Computed values

Calculations on CsDyCdTe3 in No. 63 with r²SCAN+rVV10 and r²SCAN yield an effective longitudinal optical phonon frequency of 16 meV.
Calculations on electrons in ZnSnAsP in R3m with HSE06 + spin-orbit coupling yield a 300 K Seebeck coefficient when doped to 1e+18 carriers per cubic centimeter of -184 μV K⁻¹, a 300 K Seebeck coefficient when doped to 1e+19 carriers per cubic centimeter of -78 μV K⁻¹ and a 300 K Seebeck coefficient when doped to 1e+20 carriers per cubic centimeter of -79 μV K⁻¹.
With r²SCAN + spin-orbit coupling, we obtain for holes in Sn3(PO4)F3 in No. 146 a 300 K Seebeck coefficient when doped to 1e+18 carriers per cubic centimeter of 758 μV K⁻¹, a 300 K Seebeck coefficient when doped to 1e+19 carriers per cubic centimeter of 559 μV K⁻¹, a 300 K Seebeck coefficient when doped to 1e+20 carriers per cubic centimeter of 363 μV K⁻¹ and a 300 K Seebeck coefficient when doped to 1e+21 carriers per cubic centimeter of 175 μV K⁻¹.
With r²SCAN, we obtain for Ba2YVO6 in Fm-3m (at 300 K) a 50% thermal conductivity accumulation frequency at 100 nm grain size of 140 1/cm and a 90% thermal conductivity accumulation frequency at 100 nm grain size of 226 1/cm.
With PBEsol + spin-orbit coupling, we obtain for Sb2AsTe in No. 166 a (1/ρ)(dρ/dT) at 300 K of 0.34 % per K, a specific electrical resistance at 77 K of 4.1 μΩ-cm, a ρ_wire (8 nm, 300 K, best of three axes) of 29 μΩ-cm, a 300 K current-weighted mean free path of conduction electrons of 4.3 nm, a Drude momentum relaxation time at 300 K of 3.2 fs and an electronic part of the thermal conductivity at 300 K derived from the electrical resistivity via the W–F law of 39 W m⁻¹ K⁻¹.
Calculations on VWSe2S2 in No. 187 with r²SCAN+rVV10 yield a 1D u_rms(V) at 298 K of 0.080 Å, a 1D u_rms(W) at 298 K of 0.065 Å, a 1D u_rms(Se) at 298 K of 0.084 Å and a 1D u_rms(S) at 298 K of 0.076 Å.
Calculations on Sn2Nb2O7 in C2/m with r²SCAN yield a dω_max/dP of -2.3 cm-1/GPa, a mode Grüneisen parameter of the highest-frequency phonon of -0.15 and a bulk modulus of elasticity of 57 GPa.
Calculations on Ba5Ir2O9 in No. 150 with r²SCAN yield a second-order elastic constant C11 of 128 GPa, a second-order elastic constant C12 of 56.5 GPa, a second-order elastic constant C13 of 50.3 GPa, a second-order elastic constant C33 of 212 GPa, a second-order elastic constant C44 of 27.4 GPa and a second-order elastic constant C14 of 0.8 GPa.
With HSE06 + spin-orbit coupling, we obtain for n-type carriers in Cu2ZnSiSe3S in No. 8 a largest ratio of power factor to scattering time at 300 K of 4.0 ×10¹⁰ W/(m K² s), a largest ratio of power factor to scattering time at 600 K of 15 ×10¹⁰ W/(m K² s) and a largest ratio of power factor to scattering time at 900 K of 31 ×10¹⁰ W/(m K² s).
Calculations on AlF3 in No. 63 (T = 300 K) with r²SCAN yield a 3rd-order/2nd-order force ratio in percent for thermal displacements with classical statistics of 14, a four-phonon share of heat-carrying phonon scattering in per cent of 7 and a coherences' conductivity κC as a percentage of total lattice thermal conductivity of 8.
With r²SCAN, we obtain for Cd4ZnO5 in I4 a minimum Zn–O interatomic distance of 2.14 Å and a minimum Cd–O interatomic distance of 2.29 Å.
Calculations on Hf4AlAs in No. 97 with r²SCAN yield a (1/ρ)(dρ/dT) at 300 K of 0.35 % per K, a specific electrical resistance at 77 K of 5.8 μΩ-cm, a ρ_wire (8 nm, 300 K, best of three axes) of 39 μΩ-cm, a 300 K current-weighted mean free path of conduction electrons of 9.8 nm, a Drude momentum relaxation time at 300 K of 18 fs and an electronic part of the thermal conductivity at 300 K derived from the electrical resistivity via the W–F law of 23 W m⁻¹ K⁻¹.
Calculations on holes in BeTe in F-43m with r²SCAN + spin-orbit coupling yield a largest ratio of power factor to scattering time at 300 K of 5.6 ×10¹⁰ W/(m K² s), a largest ratio of power factor to scattering time at 600 K of 16 ×10¹⁰ W/(m K² s) and a largest ratio of power factor to scattering time at 900 K of 32 ×10¹⁰ W/(m K² s).
With HSE06 + spin-orbit coupling, we obtain for holes in Mg6Sn2Si in No. 71 a 300 K Seebeck coefficient when doped to 1e+18 carriers per cubic centimeter of 399 μV K⁻¹, a 300 K Seebeck coefficient when doped to 1e+19 carriers per cubic centimeter of 230 μV K⁻¹, a 300 K Seebeck coefficient when doped to 1e+20 carriers per cubic centimeter of 107 μV K⁻¹ and a 300 K Seebeck coefficient when doped to 1e+21 carriers per cubic centimeter of 34 μV K⁻¹.
Measurements on Al2O3 (R-3c) find a static permittivity of 9.4 (alumina substrate ceramic). Calculations on alpha-Al2O3 with r²SCAN yield a mean static relative permittivity εs of 9.8, a mean energy ⟨ħω⟩ of the polar phonon modes of 107 meV and an average phonon energy ⟨ħω⟩ of 63 meV.
With HSE06 + spin-orbit coupling, we obtain for n-type carriers in GeAsSe in No. 12 a 900 K Seebeck coefficient when doped to 1e+18 carriers per cubic centimeter of -626 μV K⁻¹, a 900 K Seebeck coefficient when doped to 1e+19 carriers per cubic centimeter of -484 μV K⁻¹, a 900 K Seebeck coefficient when doped to 1e+20 carriers per cubic centimeter of -289 μV K⁻¹ and a 900 K Seebeck coefficient when doped to 1e+21 carriers per cubic centimeter of -109 μV K⁻¹.
With r²SCAN + spin-orbit coupling, we obtain for n-type carriers in Sc3GaO6 in No. 36 a 900 K Seebeck coefficient when doped to 1e+18 carriers per cubic centimeter of -863 μV K⁻¹, a 900 K Seebeck coefficient when doped to 1e+19 carriers per cubic centimeter of -664 μV K⁻¹, a 900 K Seebeck coefficient when doped to 1e+20 carriers per cubic centimeter of -466 μV K⁻¹ and a 900 K Seebeck coefficient when doped to 1e+21 carriers per cubic centimeter of -267 μV K⁻¹.
With r²SCAN, we obtain for LiAlMo2O8 in P-1 an electronic part of the relative permittivity (εel) of 3.44, an ε_ion of 5.51, an index of refraction (n) of 1.85, a double refraction of 0.041, a normal-incidence reflectivity from ε∞ of 0.089 and an optical polarizability of 16.0 Å³ per formula unit.
With r²SCAN+rVV10, we obtain for BiSbTe3 in No. 10 a percent change in lattice parameter a per 1% change in volume of 0.17, a percentage b-axis strain at 1% volumetric strain of 0.17 and a % change in c per 1% change in cell volume of 0.63.
Calculations on Sr2MgAsP in No. 36 with r²SCAN + spin-orbit coupling yield an intrinsic conductivity normalised by the relaxation time τ at 900 K of 0.00053 ×10¹⁸ per Ω m s.
With r²SCAN + spin-orbit coupling, we obtain for holes in TlI-type SnS (remark: The undoped crystal's own electrons and holes change the coefficient by 10 μV/K or more up to 10¹⁸ per cm³ at 600 K and up to 10¹⁹ at 900 K, and the second set's often at heavier doping and lower temperature too. Those values hang on the gap, and on giving electrons and holes the same relaxation time. r2SCAN usually makes a gap too narrow. HSE06 gives these bands a gap of 0.55 eV) a 600 K Seebeck coefficient when doped to 1e+18 carriers per cubic centimeter of 276 μV K⁻¹, a 600 K Seebeck coefficient when doped to 1e+19 carriers per cubic centimeter of 258 μV K⁻¹ and a 600 K Seebeck coefficient when doped to 1e+20 carriers per cubic centimeter of 122 μV K⁻¹.
With r²SCAN, we obtain for Nb3B2 in No. 127 an average linear TEC at T = 1000 K of 6.7 ×10⁻⁶ K⁻¹ and an average linear TEC at T = 1300 K of 6.8 ×10⁻⁶ K⁻¹.
With r²SCAN, we obtain for LiNbO2 in R3m (at 300 K) a 3rd-order/2nd-order force ratio in percent for thermal displacements with classical statistics of 11, a four-phonon share of heat-carrying phonon scattering in per cent of 18 and a coherences' conductivity κC as a percentage of total lattice thermal conductivity of 1.
Calculations on KYSiS4 in No. 4 (T = 600 K) with r²SCAN yield an a-axis lattice thermal conductivity of 0.86 W m⁻¹ K⁻¹, a κL,b of 0.80 W m⁻¹ K⁻¹ and a κ_lat (c axis) of 0.41 W m⁻¹ K⁻¹.